Computed values

- non-crystalline In–Ga–Zn oxide with [In]:[Ga]:[Zn] = 2:1:2, In atom (bonded to 6 O at 2.04 to 2.24 Å), quenched, defect-free, sample ID 6: HSE06 on r2SCAN geometries (remark: such values missed their lab check, which had only other elements; a learned potential made the glass) C_Q(¹¹⁵In) -218 MHz
- amorphous In-Ga-Zn oxide (In:Ga:Zn = 3:1:1), In atom (bonded to 5 O; 3.76 Å from the defect) at an O vacancy (charge +2; the missing O was bonded to 2 In and 1 Ga; nearest metals Ga at 2.1 Å, In at 2.2 Å, In at 2.3 Å, In at 3.2 Å and Zn at 3.3 Å): DFT-r2SCAN (remark: such values missed their lab check, which had only other elements; a learned potential made the glass; includes a lasting rearrangement of the glass) C_Q(¹¹⁵In) -295 MHz, electric field gradient asymmetry parameter 0.39